{"formula": "trigonal Tl2PbS2", "sg": "P-3m1, trigonal", "xc": "r2SCAN+rVV10", "electrons per atom (filled shells, S 3p)": 4.6, "band centre from the Fermi level (filled shells, S 3p) [eV]": -3.06}
{"formula": "monoclinic Yb2(SeO4)3", "sg": "P21/c, monoclinic", "xc": "DFT (r2SCAN)", "electrons per atom (filled shells, O 2p)": 4.9, "band centre from the valence band top (filled shells, O 2p) [eV]": -2.37}
{"formula": "rhombohedral Ba2FeWO6", "sg": "R-3m, rhombohedral", "xc": "r2SCAN+U", "electrons per atom (filled shells, O 2p)": 5.1, "band centre from the valence band top (filled shells, O 2p) [eV]": -3.67}
{"formula": "monoclinic Tl3Mn2ScTe6", "sg": "C2/m, monoclinic", "xc": "r2SCAN+rVV10", "electrons per atom (filled shells, Tl 6s)": 1.8, "band centre from the Fermi level (filled shells, Tl 6s) [eV]": -5.09, "electrons per atom (filled shells, Tl 6p)": 1.2, "electrons per atom (filled shells, Mn 3d)": 5.4, "band centre from the Fermi level (filled shells, Mn 3d) [eV]": -3.41, "electrons per atom (filled shells, Sc 3d)": 1.7}
{"formula": "tetragonal Sr2CaPt4In3", "sg": "P-4m2, tetragonal", "xc": "DFT (r2SCAN)", "electrons per atom (filled shells, Pt 5d)": 9.3, "band centre from the Fermi level (filled shells, Pt 5d) [eV]": -2.97, "electrons per atom (filled shells, In 5s)": 1.4, "band centre from the Fermi level (filled shells, In 5s) [eV]": -5.82, "electrons per atom (filled shells, In 5p)": 2.4, "band centre from the Fermi level (filled shells, In 5p) [eV]": -2.81}
{"formula": "FeTi5N6", "sg": "C2/m", "xc": "DFT (r2SCAN)", "electrons per atom (filled shells, Fe 3d)": 6.3, "band centre from the Fermi level (filled shells, Fe 3d) [eV]": -3.76, "electrons per atom (filled shells, Ti 3d)": 2.4, "band centre from the Fermi level (filled shells, Ti 3d) [eV]": -4.14, "electrons per atom (filled shells, N 2p)": 4.2, "band centre from the Fermi level (filled shells, N 2p) [eV]": -5.33}
{"formula": "rhombohedral ZrNi4Ga2Al", "sg": "R-3m, rhombohedral", "xc": "DFT (r2SCAN)", "electrons per atom (filled shells, Ga 4p)": 2.6, "band centre from the Fermi level (filled shells, Ga 4p) [eV]": -3.76, "electrons per atom (filled shells, Al 3p)": 2.3, "band centre from the Fermi level (filled shells, Al 3p) [eV]": -4.83}
{"formula": "triclinic C18H20Cl6N2Si2", "sg": "P-1, triclinic", "xc": "r2SCAN+rVV10", "electrons per atom (filled shells, N 2p)": 3.8, "band centre from the valence band top (filled shells, N 2p) [eV]": -5.87, "electrons per atom (filled shells, H 1s)": 0.7, "band centre from the valence band top (filled shells, H 1s) [eV]": -5.71, "electrons per atom (filled shells, Si 3p)": 1.2, "band centre from the valence band top (filled shells, Si 3p) [eV]": -6.26}
{"formula": "hexagonal Ba2Ca3Al5Sn", "sg": "P-6m2, hexagonal", "xc": "DFT (r2SCAN)", "electrons per atom (filled shells, Ba 5p)": 6.0, "band centre from the Fermi level (filled shells, Ba 5p) [eV]": -14.18, "electrons per atom (filled shells, Al 3p)": 2.7, "band centre from the Fermi level (filled shells, Al 3p) [eV]": -2.53, "electrons per atom (filled shells, Sn 5s)": 1.7, "band centre from the Fermi level (filled shells, Sn 5s) [eV]": -6.78}
{"formula": "rhombohedral La2Mn2Co15", "sg": "R-3m, rhombohedral", "xc": "DFT (r2SCAN)", "electrons per atom (filled shells, La 5d)": 2.7, "band centre from the Fermi level (filled shells, La 5d) [eV]": -2.76, "electrons per atom (filled shells, La 4f)": 0.2, "band centre from the Fermi level (filled shells, La 4f) [eV]": -1.91, "electrons per atom (filled shells, Mn 3d)": 5.7, "band centre from the Fermi level (filled shells, Mn 3d) [eV]": -2.56}
{"formula": "tetragonal Zn5In2Te8", "sg": "I-4m2, tetragonal", "xc": "r2SCAN+rVV10", "electrons per atom (filled shells, Zn 3d)": 10, "band centre from the valence band top (filled shells, Zn 3d) [eV]": -6.89, "electrons per atom (filled shells, In 5s)": 1.1, "band centre from the valence band top (filled shells, In 5s) [eV]": -6.13, "electrons per atom (filled shells, In 5p)": 1.8, "electrons per atom (filled shells, Te 5s)": 1.8}
{"formula": "Mn3O2F4", "sg": "C2", "xc": "r2SCAN+U", "electrons per atom (filled shells, Mn 3d)": 4.9, "band centre from the Fermi level (filled shells, Mn 3d) [eV]": -4.00, "electrons per atom (filled shells, O 2p)": 5.1, "band centre from the Fermi level (filled shells, O 2p) [eV]": -3.86, "electrons per atom (filled shells, F 2p)": 5.7, "band centre from the Fermi level (filled shells, F 2p) [eV]": -5.90}
{"formula": "triclinic C18H16Cl4N2O2", "sg": "P-1, triclinic", "xc": "r2SCAN+rVV10", "electrons per atom (filled shells, C 2p)": 2.7, "band centre from the valence band top (filled shells, C 2p) [eV]": -5.35, "electrons per atom (filled shells, H 1s)": 0.7, "band centre from the valence band top (filled shells, H 1s) [eV]": -5.82, "electrons per atom (filled shells, O 2p)": 4.6, "band centre from the valence band top (filled shells, O 2p) [eV]": -5.04}
{"formula": "hexagonal La5Ge3P", "sg": "P63/mcm, hexagonal", "xc": "DFT (r2SCAN)", "electrons per atom (filled shells, La 5d)": 1.9, "electrons per atom (filled shells, La 4f)": 0.2, "band centre from the Fermi level (filled shells, La 4f) [eV]": -1.27, "electrons per atom (filled shells, Ge 4s)": 1.4, "band centre from the Fermi level (filled shells, Ge 4s) [eV]": -7.59, "electrons per atom (filled shells, Ge 4p)": 3.1}
{"formula": "triclinic C11H9Cl2NO2", "sg": "P-1, triclinic", "xc": "r2SCAN+rVV10", "electrons per atom (filled shells, C 2p)": 2.7, "band centre from the valence band top (filled shells, C 2p) [eV]": -4.71, "electrons per atom (filled shells, H 1s)": 0.7, "band centre from the valence band top (filled shells, H 1s) [eV]": -5.71, "electrons per atom (filled shells, O 2p)": 4.4, "band centre from the valence band top (filled shells, O 2p) [eV]": -3.91}
{"formula": "La2Ru2CP2", "sg": "C2/m", "xc": "DFT (r2SCAN)", "electrons per atom (filled shells, La 5d)": 2.1, "electrons per atom (filled shells, La 4f)": 0.2, "band centre from the Fermi level (filled shells, La 4f) [eV]": -2.09, "electrons per atom (filled shells, Ru 4d)": 7.2, "band centre from the Fermi level (filled shells, Ru 4d) [eV]": -3.54, "electrons per atom (filled shells, C 2p)": 2.9}
{"formula": "triclinic RuC4O4F6", "sg": "P-1, triclinic", "xc": "r2SCAN+rVV10", "electrons per atom (filled shells, Ru 4d)": 6.5, "band centre from the valence band top (filled shells, Ru 4d) [eV]": -2.59, "electrons per atom (filled shells, C 2p)": 1.3, "band centre from the valence band top (filled shells, C 2p) [eV]": -8.86, "electrons per atom (filled shells, O 2p)": 4.5, "band centre from the valence band top (filled shells, O 2p) [eV]": -6.17}
{"formula": "tetragonal TiRu3Al2", "sg": "P4/mmm, tetragonal", "xc": "DFT (r2SCAN)", "electrons per atom (filled shells, Ti 3d)": 2.7, "band centre from the Fermi level (filled shells, Ti 3d) [eV]": -2.29, "electrons per atom (filled shells, Ru 4d)": 7.5, "band centre from the Fermi level (filled shells, Ru 4d) [eV]": -2.20, "electrons per atom (filled shells, Al 3p)": 2.0, "band centre from the Fermi level (filled shells, Al 3p) [eV]": -3.53}
{"formula": "tetragonal tungsten bronze Ba3TiTa4O15", "sg": "P4/mbm, tetragonal", "xc": "DFT (r2SCAN)", "electrons per atom (filled shells, Ba 5p)": 5.9, "band centre from the valence band top (filled shells, Ba 5p) [eV]": -10.81, "electrons per atom (filled shells, Ti 3d)": 1.9, "band centre from the valence band top (filled shells, Ti 3d) [eV]": -3.17, "electrons per atom (filled shells, Ta 5d)": 2.3, "band centre from the valence band top (filled shells, Ta 5d) [eV]": -4.08}
{"formula": "trigonal Co2PtTe6", "sg": "P-31m, trigonal", "xc": "r2SCAN+rVV10", "electrons per atom (filled shells, Co 3d)": 8.0, "band centre from the Fermi level (filled shells, Co 3d) [eV]": -1.64, "electrons per atom (filled shells, Pt 5d)": 8.9, "band centre from the Fermi level (filled shells, Pt 5d) [eV]": -4.00, "electrons per atom (filled shells, Te 5s)": 1.9, "band centre from the Fermi level (filled shells, Te 5s) [eV]": -11.59}
{"formula": "tetragonal BaAgAuSb2", "sg": "I-4m2, tetragonal", "xc": "r2SCAN+rVV10", "electrons per atom (filled shells, Ba 5p)": 6.0, "band centre from the Fermi level (filled shells, Ba 5p) [eV]": -14.37, "electrons per atom (filled shells, Ag 4d)": 9.9, "band centre from the Fermi level (filled shells, Ag 4d) [eV]": -5.43, "electrons per atom (filled shells, Au 5d)": 9.8, "band centre from the Fermi level (filled shells, Au 5d) [eV]": -5.08}
{"formula": "NASICON-type CuTi2(PO4)3", "xc": "DFT (r2SCAN)", "electrons per atom (filled shells, O 2p)": 5.0, "band centre from the valence band top (filled shells, O 2p) [eV]": -5.49}
{"formula": "tetragonal LaCoSi3", "sg": "I4mm, tetragonal", "xc": "DFT (r2SCAN)", "electrons per atom (filled shells, Si 3p)": 2.7, "band centre from the Fermi level (filled shells, Si 3p) [eV]": -3.82}
{"formula": "cubic Cs2NaInAt6", "sg": "Fm-3m, cubic", "xc": "r2SCAN+rVV10", "electrons per atom (filled shells, Cs 5p)": 6.0, "band centre from the valence band top (filled shells, Cs 5p) [eV]": -7.95, "electrons per atom (filled shells, In 5s)": 1.1, "band centre from the valence band top (filled shells, In 5s) [eV]": -5.43, "electrons per atom (filled shells, In 5p)": 1.7, "band centre from the valence band top (filled shells, In 5p) [eV]": -5.13}